Simulation summary

[PBE] GdVO4 (space group I41/amd): net magnetic moment = 1.17 μB/atom
[PBEsol] TiB (titanium monoboride) (space group Pnma), (001) slab, 6.8 Å thick: mean distance to the nearest neighbour = 2.002 Å, distance between the film's outermost nuclei = 5.669 Å, shortest distance between two atoms = 1.722 Å
[LDA] zirconium platinum palladium silicide (Zr4PtPd3Si4) (space group Pm), Sc replacing Zr (ScZr) (site 2 of 4), 1 out of 8 (remark: doubtful: it includes the strain energy of another functional's geometry): substitution energy = 0.11 eV
[PBE] calcium gallium oxide (CaGa4O7) (space group C2/c), neutral missing O atom (VO) (site 1 of 4), 24-atom host supercell, chemical potentials taken from the elemental phases: formation energy = 3.82 eV
[PBE] ordered Si0.375Ge0.625 (space group P-43m): volume = 22.3 Å³/atom
[r²SCAN] Ge2Sc2Te5 (space group P-3m1), neutral H interstitial (H_{i}), supercell of 36 atoms: net spin moment of the cell = 1 μB, largest spin moment on one atom = 0.659 μB
[PBEsol] δ-tungsten mononitride(11-20) surface, 10.0 Å thick: work function = 4.53 eV; vs measured: WN (phase not stated): work function 5 eV (capacitor top electrode material)
[r²SCAN] MgAgAs-type YAuPb(110) surface, 14.3 Å thick (remark: doubtful: it includes the strain energy of another functional's geometry): surface energy = 1.16 J/m2